{"compound": "Ba1 O15 Sr4 V5", "space_group": "P4/mmm, No. 123", "method": "PBE+U", "ΔE_f [eV/atom]": -2.88}
{"compound": "Se6 Ti2 Zr1", "system": "freestanding sheet", "method": "DFT-PBE", "remark": "doubtful: it includes the strain energy of another functional's geometry", "ΔE_f [eV/atom]": -1.17}
{"compound": "Ag2 Ga1 In1 O4", "space_group": "C2/m, No. 12", "method": "DFT-r2SCAN", "ΔE_f [eV/atom]": -1.30}
{"compound": "Ti3Mo3Ge5", "space_group": "Cm", "method": "PET-OMAD-S (machine-learned potential)", "ΔE_f [eV/atom]": -0.04}
{"compound": "WS3 (tungsten trisulfide)", "space_group": "P4/ncc, No. 130", "method": "PET-MAD-S 1.6 (machine-learned potential)", "remark": "doubtful: it includes the strain energy of another functional's geometry", "ΔE_f [eV/atom]": -0.29}
{"compound": "Bi1 Sb1 Se2 Te1", "space_group": "R3m, No. 160", "method": "PET-OMAD-S+D3(BJ) (machine-learned potential)", "ΔE_f [eV/atom]": -0.27}
{"compound": "HfTiN2", "space_group": "P-6m2", "method": "PET-MAD-S 1.6 (machine-learned potential)", "ΔE_f [eV/atom]": -1.89}
{"compound": "Cu2 S1 Se1", "space_group": "P3m1, No. 156", "method": "DFT (LDA)", "ΔE_f [eV/atom]": -0.22}
{"compound": "TaWCN", "space_group": "P3m1", "method": "DFT-r2SCAN", "ΔE_f [eV/atom]": -0.45}
{"compound": "Ca2 O3 Zn1", "space_group": "P-6m2, No. 187", "method": "DFT-PBEsol", "ΔE_f [eV/atom]": -2.34}
{"compound": "epsilon-cobalt monosilicide", "experiment": "formation enthalpy = -100 kJ/mol (298 K)", "method": "revPBE", "ΔE_f [eV/atom]": -0.54}
{"compound": "I6 Na2 Pb1 Sn1", "space_group": "P4/mmm, No. 123", "method": "DFT-PBE", "remark": "doubtful: it includes the strain energy of another functional's geometry", "ΔE_f [eV/atom]": -0.78}
{"compound": "Co1 Fe2 Ge2 Mn1", "space_group": "P3m1, No. 156", "method": "DFT-PBEsol", "ΔE_f [eV/atom]": -0.19}
{"compound": "Co1 Mn3 Te4", "space_group": "C2/m, No. 12", "method": "MACE-MPA-0 (machine-learned potential)", "ΔE_f [eV/atom]": -0.10}
{"compound": "Au7Pd3Sn2Bi3", "space_group": "P3m1", "method": "DFT-PBE", "ΔE_f [eV/atom]": -0.09}
{"compound": "Ag1 Ga2 Zr6", "space_group": "P-62m, No. 189", "method": "r²SCAN+rVV10", "remark": "doubtful: it includes the strain energy of another functional's geometry", "ΔE_f [eV/atom]": -0.31}
{"compound": "Cu1 Mn1 P1", "space_group": "P-62m, No. 189", "method": "rev-vdW-DF2", "remark": "doubtful: it includes the strain energy of another functional's geometry", "ΔE_f [eV/atom]": -0.14}
{"compound": "Ba2FeNbO6", "space_group": "Pmm2", "method": "DFT-PBE", "ΔE_f [eV/atom]": -2.50}
{"compound": "In4GaN2As3", "space_group": "R3m", "method": "PET-MAD-S 1.6 (machine-learned potential)", "ΔE_f [eV/atom]": -0.12}
{"compound": "Ni4 Si4 Sr1 Zr1", "space_group": "P4mm, No. 99", "method": "DFT-PBEsol", "remark": "doubtful: it includes the strain energy of another functional's geometry", "ΔE_f [eV/atom]": -0.71}
{"compound": "Hf1 Nb3 Si4", "space_group": "Pm, No. 6", "method": "DFT-r2SCAN", "remark": "doubtful: it includes the strain energy of another functional's geometry", "ΔE_f [eV/atom]": -0.64}
{"compound": "As1 Cs1 Mn1 O4", "space_group": "Pnma, No. 62", "method": "PBE+U", "ΔE_f [eV/atom]": -2.02}
{"compound": "Ge5 Si4 Ta1", "space_group": "I-4m2, No. 119", "method": "DFT-PBEsol", "ΔE_f [eV/atom]": 0.31}
{"compound": "In4TiAlAs5P", "space_group": "Cm", "method": "PET-OMat-S (machine-learned potential)", "ΔE_f [eV/atom]": -0.26}
{"compound": "AgHgAsTe3", "space_group": "Cc", "method": "r²SCAN+D3(BJ)", "ΔE_f [eV/atom]": -0.06}
{"compound": "Hg2 Li1 Na1 Te2", "space_group": "P-3m1, No. 164", "method": "revTPSS", "remark": "doubtful: it includes the strain energy of another functional's geometry", "ΔE_f [eV/atom]": -0.34}
{"compound": "Hf2 O8 V1 Zr1", "space_group": "Pmm2, No. 25", "method": "WC", "remark": "doubtful: it includes the strain energy of another functional's geometry", "ΔE_f [eV/atom]": -3.16}
{"compound": "C2 Ge2 Hf1 Si3", "space_group": "P3m1, No. 156", "method": "DFT (LDA)", "ΔE_f [eV/atom]": 0.12}
{"compound": "As2 B4 N1 P1", "space_group": "P-42m, No. 111", "method": "WC", "remark": "doubtful: it includes the strain energy of another functional's geometry", "ΔE_f [eV/atom]": -0.04}
{"compound": "Ge1 Pb3", "space_group": "P-4m2, No. 115", "method": "SCAN", "remark": "doubtful: it includes the strain energy of another functional's geometry", "ΔE_f [eV/atom]": 0.18}
{"compound": "Ge2 Mn2 O5", "space_group": "P-3m1, No. 164", "method": "DFT (LDA)", "remark": "doubtful: it includes the strain energy of another functional's geometry", "ΔE_f [eV/atom]": -1.47}
{"compound": "Ag6 B1 Si2", "space_group": "P-62m, No. 189", "method": "DFT-PBE", "ΔE_f [eV/atom]": 0.39}